DFT results

compound & space group & system & functional & calculated E$_{gap}$ [eV] & measured \\
\hline
Pt4Ni4Pd3Si5 & Pm & +1.5% shear strain between [010] and [001] & PBEsol & 0.00 & - \\
ZnF$_2$ & No. 225 & at p = 2.5 GPa & HSE06 & 5.95 & ZnF2 (P42/mnm) at ambient pressure: band gap 7.0 eV \\
Hg2Zn3S4Se & Imm2 & - & LDA (VWN) & 0.34 & - \\
ordered Si$_{0.5}$Ge$_{0.5}$ & No. 156 & - & PBEsol & 0.36 & Si0.5Ge0.5 (alloy, amorphous): optical gap 1.45 eV (film, hydrogenated a-Si,Ge:H, about 50 at.% Ge, glow discharge, Tauc plot) \\
InAs & - & - & PBE0 & 0.75 & band gap 0.36 eV (cubic, 300 K) \\
β-Si$_3$N$_4$ & - & initial symmetry P63/m & PBE & 4.24 & Si3N4 (amorphous): band gap 5.0 eV (298 K) \\
Hf2CB & R-3m & - & PBEsol & 0.00 & - \\
Cs$_4$WTeO$_6$ & No. 143 & applied [1$\bar{1}$00]–[11$\bar{2}$0] shear of +6.75% & B3LYP & 3.81 & - \\